DFT results

r²SCAN on HSE06 geometries predicts that a defect pair of a Mg substitutional on Hf and a Sc substitutional on Hf in monoclinic hafnia in No. 14 (charge 0, spin 1/2, about C1 symmetry, nucleus: Sc with 7 O at 2.10 to 2.28 Å, part of the defect, 2.28 Å from the atom with the most spin) (remark: transition-metal guests' couplings missed their lab check) has a scandium-45 isotropic hyperfine constant of -5.46 MHz and a ⁴⁵Sc dipolar hyperfine coupling constant T (A∥ = a_iso + 2T) of 0.74 MHz. DD-PBE0 on HSE06 geometries predicts that a defect pair of a Sc substitutional on Al and a missing N atom in aluminum nitride (charge -1, spin 1, about Cs symmetry, nucleus: Sc with 3 N at 2.11 to 2.16 Å, part of the defect and with the most spin) (remark: transition-metal guests' couplings missed their lab check; the orbital term is left out, and may be large) has a scandium-45 isotropic hyperfine constant of 10.1 MHz and a ⁴⁵Sc dipolar hyperfine coupling constant T (A∥ = a_iso + 2T) of 5.54 MHz.